First-principles data

Cl incorporated on the O sublattice (next to 2 Ru) in K2NiF4-type distrontium ruthenate (dopant: Cl, 25%) was studied in r²SCAN (remark: doubtful), where its mean distance from the doped site to its 2 nearest neighbours equals 2.703 Å.

Within r2SCAN+D3(BJ), a (1 0 0) slab of BeAg2SnS4 (I-4) (slab thickness = 14.1 Å) is found to have an electron affinity of 3.8 eV.

La3Zn2 (I4/mmm) was studied in vdW-DF3-opt2, where its volume equals 28 Å³/atom.

LaSeO3F (P-1) was studied in r²SCAN, where its energy of formation equals -2.5 eV/atom.

Within HSE06, Sb incorporated on the Cd sublattice in stannite Cu2CdSiTe4 (1/4 substitution) (remark: doubtful) is found to have a net spin moment of the cell of 0.245 μB and a largest spin moment on one atom of 0.071 μB.

A neutral Zr vacancy (6-fold site) in Zr3N4 (zirconium(IV) nitride) (R-3m) (28-atom supercell, N-rich conditions) was studied in PET-OMat-S (machine-learned potential), where its defect formation energy equals 5.8 eV.

TiTaW2 (F-43m) was studied in MACE-MPA-0 (machine-learned potential), where its volume equals 17 Å³/atom.

Within HSEsol, I incorporated on the Br sublattice in a sheet of C3NH5Br (1/4 substitution) (remark: doubtful) is found to have an electron affinity of 2.6 eV.

Within BEEF-vdW, a neutral C interstitial in La3InO3 (C2/m) (relative to the pure elements, supercell of 28 atoms) (remark: doubtful: it includes the strain energy of another functional's geometry) is found to have a defect formation energy of 1.5 eV.

A (11-20) slab of AcCuF6 (R-3m) (slab thickness = 10.7 Å) was studied in r²SCAN, where its largest spin moment on one atom equals 1.162 μB.

Within PBEsol, Eu substituting for Sr in SrCaAu2Sn2 (P-3m1) (1 in 6) is found to have a density of states within about 0.4 eV of the Fermi level of 0.558 states/eV per atom, a spin polarisation near the Fermi level of 32.58 %, a net spin moment of the cell of 6.887 μB and a largest spin moment on one atom of 6.833 μB.

Within PBEsol, HgZn3S3Se (Cm) is found to have a volume of 21 Å³/atom.